- non-crystalline InGaZnO$_4$ formed by cooling at 270 kelvin per picosecond, In atom (with a share of the trapped electrons; neighbours O at 2.06, 2.15 and 2.63 Å; nearest metal In at 2.83 Å; 3.51 Å from the defect) at an O vacancy holding one H (charge -1; as H on metal; the missing O was bonded to 2 In, 1 Ga and 1 Zn; nearest metals Ga at 1.8 Å, Zn at 1.9 Å, In at 2.3 Å, In at 3.5 Å and In at 3.6 Å): r²SCAN (remark: a learned potential made the glass; metals trap two of the electrons, and in HSE06 such forms are almost never as stable as charge +1; includes a lasting rearrangement of the glass) gain of s electrons in the atom's sphere (relative to the same atom without the defect) 0.26